Calculated properties

According to DFT (r2SCAN), LuSbO<sub>4</sub> in C2/m, #12 has a lowest zone-centre optic mode frequency (negative when imaginary) of 80.92 cm^-1, a direction-averaged optical dielectric constant of 3.491 and a mean long-wavelength refractive index of 1.869.
According to DFT (r2SCAN), TiSi<sub>2</sub>C<sub>3</sub> in P3m1, #156 (-3% uniaxial strain along [0001]) has a lattice parameter a of 3.164 Å, a unit-cell edge length c of 7.632 Å, a ρ<sub>calc</sub> of 3.514 g/cc, an average nearest-neighbor distance of 1.887 Å, a minimum distance from C to its nearest neighbors of 1.847 Å and a maximum distance from C to its first-shell neighbors of 2.033 Å.